With r²SCAN, we obtain for Mg11As4Se5 [R-3m] a net magnetic moment of 0.00 μB per atom.
Calculations on Ta$_{6}$PdSn (001) [Pmma, orthorhombic] (slab: large) with r²SCAN yield an adsorption energy of H by r2SCAN of -0.11 eV.
With the study of a defect (r2SCAN, against HSE06's band edges), we obtain for the F$_{i}$ defect in ordered Ga$_{1.5}$Al$_{0.5}$O$_{3}$ [R3, rhombohedral] a defect's formation energy in mid-gap, under the growth that favours it of 4.49 eV and a mid-gap cost of interstitial F from its element of 1.54 eV.
With r²SCAN, we obtain for BaW$_{24}$Al$_{6}$B$_{24}$ [P-42m, tetragonal] a bulk modulus of 191 GPa.
With r2SCAN+rVV10, we obtain for Sm$_{2}$SiO$_{4}$(SeO$_{4}$) [P-1, triclinic] a volume of 12.4 Å³ per atom.
With r²SCAN, we obtain for MgIr$_{3}$B$_{4}$ [Cmcm, orthorhombic] a density of 12.45 g/cm³, an energy above competing phases of 42 meV/atom, a cohesive energy of 6.31 eV/atom and a states at Fermi level of 0.17 per eV per atom.
Calculations on interstitial H in MgGa2Te4 [I-4] with r2SCAN, against HSE06's band edges yield a defect's donor level, below the conduction-band bottom of 1.02 eV, a defect's acceptor level, above the valence-band top of 1.24 eV, a defect's deepest level, from the nearer band edge of 1.02 eV and a formation energy of interstitial H⁺ at the valence-band top of 0.63 eV.
Calculations on the (110) surface of Re5IrAl7 [I4mm] with GGA-PBEsol yield a surface energy of 2.11 J/m².
Calculations on D022 HfAl$_{3}$ (112) with r²SCAN yield a work function of 4.07 eV.
With r2SCAN+rVV10, we obtain for MoS$_{3}$ (100) [P2$_{1}$/m, monoclinic] a surface energy of 0.23 J/m².
With HSE, we obtain for Na$_{2}$Cd [P6$_{3}$/mmc, hexagonal] a theoretical band gap of 0.00 eV.
With r²SCAN, we obtain for TlScW$_{2}$O$_{8}$ (110) [C2/c, monoclinic] an ionization potential of 7.60 eV.
With r²SCAN, we obtain for Cu$_{9}$Ta$_{8}$O$_{24}$ [C2/m, monoclinic] (remark: the magnetic order is undecided) a net magnetic moment of 0.02 μB per atom.
With G0W0 with spin-orbit coupling, we obtain for Sr$_{4}$Bi$_{2}$O [I4mm, tetragonal] a theoretical band gap of 1.42 eV.
Calculations on K5Na13Ba9O18 [P31m] with r2SCAN+rVV10 yield a density of 4.16 g/cm³, an energy above competing phases of 23 meV/atom and a cohesive energy of 3.93 eV/atom.
With r²SCAN, we obtain for WRu7 [P-6m2] a bulk modulus of 336 GPa.